## InGaZnO₄ (amorphous, low density, 5.53 g/cm³), Ga atom (bonded to 5 O; to 4 O without the defect; 2.77 Å from the defect) at an O vacancy (charge +2; the missing O was bonded to 2 Ga and 3 Zn; nearest metals Zn at 2.1 Å, Ga at 2.2 Å, Zn at 2.4 Å, Zn at 2.4 Å and Ga at 2.8 Å)
LAK on r2SCAN geometries results
remark: such values missed their lab check; a learned potential made the glass; includes a lasting rearrangement of the glass
NQCC C_Q for Ga-71: -17.1 MHz